Simulation summary

| Crystal | Space group | System | Functional | Remark | e²Qq/h for ⁶³Cu [MHz] |
|---|---|---|---|---|---|
| α-Al2O3 | R-3c | Mg on Al's site next to interstitial Cu, charge -1, spin 1/2, about C3 symmetry, nucleus: Cu with 2 Al at 2.12 to 2.35 Å and 6 O at 2.14 to 2.18 Å, part of the defect, 2.12 Å from the atom with the most spin | PBEsol on HSE06 geometries | not checked against measurements; this charge is never the stable one | -17.5 |